First-principles data

baddeleyite-type HfO2, Si–N complex (Si_Hf–N_i), most stable configuration of each charge state
functional: HSE06 hybrid DFT
remark: the supercell may bias an open shell's anisotropy; not checked against measurements
change in formation energy per unit tensile biaxial strain in the (001) plane for charge state +2 with the Fermi level at the valence band maximum: -85 meV/%
rate of change of formation energy with axial tensile strain, stress applied along [100] only, charge +2, electron chemical potential at the valence band maximum: 61 meV/%